Simulation summary

AsTeSe2 (P1)
functional: r2SCAN+rVV10
stiffness coefficient c45: 5.7 GPa
stiffness coefficient c46: 1.7 GPa
stiffness coefficient c56: 1.8 GPa

Y2HfS5 (Pnma)
functional: r2SCAN
stiffness coefficient c11: 135 GPa
stiffness coefficient c12: 68.6 GPa
stiffness coefficient c13: 56.4 GPa
stiffness coefficient c22: 175 GPa
stiffness coefficient c23: 59.8 GPa
stiffness coefficient c33: 152 GPa